Simulation summary

Task: estimate the harmonic transition-state theory on r²SCAN+rVV10//rev-vdW-DF2 result for the reaction CF3C(O)2CHC(CF3)O* → hfac* + O* on Ir(211) (hfac: hexafluoroacetylacetonate) (remark: the same calculation in rev-vdW-DF2 missed its lab check on barriers).
Answer: log10 of the forward rate constant in s⁻¹ (200 °C) 3.2, log10 of the forward rate constant in s⁻¹ (300 °C) 5.0, log10 of the forward rate constant in s⁻¹ (400 °C) 6.2 and log10 of the backward rate constant in s⁻¹ (300 °C, per site at unit coverages) -5.1

Task: estimate the transition-state theory on HSE06-D3(BJ)//r²SCAN+rVV10 with a ωB97M-V cluster correction result for the reaction Si-H* + WF6 → Si-WF5* + HF (ligand exchange on a hydrogen-ended surface) on H:Si0.5Ge0.5(100)-2×1 (two H per dimer, one on each atom) (1.22 nm² cell) (remark: not checked against measurements; a higher saddle may lie on the way; one random arrangement of the alloy).
Answer: log10 of the rate constant of crossing the barrier in s⁻¹ (from the adsorbed state, 300 °C) -5.0 and log10 of the rate constant of crossing the barrier in s⁻¹ (from the adsorbed state, 400 °C) -2.4